Calculated properties

With SevenNet-l3i5 (machine-learned potential), we obtain for tetragonal Ti$_{4}$IrCu in P4/mmm a lowest optical-branch frequency at the BZ center (negative for an imaginary mode) of 72.08 1/cm.
With EAM (force field), we obtain for hexagonal MoCo$_{2}$ in P6$_{3}$/mmc a lowest optical-branch frequency at the BZ center (negative for an imaginary mode) of 40.63 1/cm.
With GGA-PBEsol, we obtain for tetragonal ordered Hg$_{0.8}$Zn$_{0.2}$S in I$\bar{4}$m2 a lowest optical-branch frequency at the BZ center (negative for an imaginary mode) of 20.65 1/cm.
With SevenNet-0 (machine-learned potential), we obtain for K4ThO4 in C2/m a lowest optical-branch frequency at the BZ center (negative for an imaginary mode) of 85.67 1/cm.
Calculations on tetragonal CaPd$_{2}$Au$_{4}$ in I4/mmm with GGA-PBEsol yield a lowest optical-branch frequency at the BZ center (negative for an imaginary mode) of 46.86 1/cm.
Calculations on tetragonal MgMnAu$_{2}$ in P4/mmm with GGA-PBEsol yield a lowest optical-branch frequency at the BZ center (negative for an imaginary mode) of 71.99 1/cm.
With PET-MAD-S 1.6 (machine-learned potential), we obtain for tetragonal Rb$_{2}$MgCl$_{2}$Br$_{2}$ in I4/mmm a lowest optical-branch frequency at the BZ center (negative for an imaginary mode) of 50.29 1/cm.
With GGA-PBEsol, we obtain for monoclinic Ca$_{3}$Mg$_{2}$Al$_{7}$ in C2/m a lowest optical-branch frequency at the BZ center (negative for an imaginary mode) of 78.05 1/cm.
With GGA-PBEsol, we obtain for rhombohedral Ge$_{4}$S$_{2}$SeTe in R3m a lowest optical-branch frequency at the BZ center (negative for an imaginary mode) of 48.45 1/cm.
With MACE-MPA-0 (machine-learned potential), we obtain for monoclinic Sr$_{2}$Au$_{3}$Ag in Cm a lowest optical-branch frequency at the BZ center (negative for an imaginary mode) of 38.00 1/cm.
With SevenNet-0 (machine-learned potential), we obtain for tetragonal Ti$_{5}$InBi$_{2}$ in I4/mcm a lowest optical-branch frequency at the BZ center (negative for an imaginary mode) of -31.05 1/cm.
With MACE-MPA-0 (machine-learned potential), we obtain for Nb4Mo in I4/m a lowest optical-branch frequency at the BZ center (negative for an imaginary mode) of 146.0 1/cm.